{"formula": "trigonal HgPt2Se3", "sg": "P-3m1, no. 164", "case": "(0001) surface", "xc": "r²SCAN+rVV10", "surface formation energy [J m-2]": 0.46}
{"formula": "orthorhombic Y2Au6Cd", "sg": "Immm, no. 71", "case": "(101) surface", "xc": "DFT-r2SCAN", "surface formation energy [J m-2]": 1.09}
{"formula": "orthorhombic CaMnSb3", "sg": "Pbcm, no. 57", "case": "(211) surface", "xc": "DFT-r2SCAN", "remark": "perhaps lowered by a distortion", "surface formation energy [J m-2]": 0.50}
{"formula": "monoclinic Ge5S18", "sg": "P2, no. 3", "case": "(111) surface", "xc": "r²SCAN+rVV10", "surface formation energy [J m-2]": 0.33}
{"formula": "cubic RuTe2", "sg": "Pa-3, no. 205", "case": "(210) surface", "xc": "DFT-r2SCAN", "surface formation energy [J m-2]": 1.16}
{"formula": "trigonal SrZnBiH", "sg": "P3m1, no. 156", "case": "(11-20) surface", "xc": "DFT-r2SCAN", "surface formation energy [J m-2]": 0.58}
{"formula": "tetragonal Ag2CdSiO4", "sg": "I-4, no. 82", "case": "(101) surface", "xc": "DFT-r2SCAN", "surface formation energy [J m-2]": 0.55}
{"formula": "tetragonal Ag2CuAsSe4", "sg": "I-4, no. 82", "case": "(110) surface", "xc": "r²SCAN+rVV10", "surface formation energy [J m-2]": 0.46}
{"formula": "rhombohedral Tl2Se", "sg": "R-3m, no. 166", "case": "(10-17) surface", "xc": "r²SCAN+rVV10", "remark": "perhaps lowered by a distortion", "surface formation energy [J m-2]": 0.26}
{"formula": "chalcopyrite CdGeAs2", "sg": "I-42d", "case": "(116) surface", "xc": "DFT-r2SCAN", "surface formation energy [J m-2]": 0.62}
{"formula": "hexagonal CaCu4Au", "sg": "P-6m2, no. 187", "case": "(20-21) surface", "xc": "DFT-r2SCAN", "surface formation energy [J m-2]": 1.23}
{"formula": "HfTa3N4", "sg": "P-6m2", "case": "(11-20) surface", "xc": "DFT-r2SCAN", "surface formation energy [J m-2]": 2.80}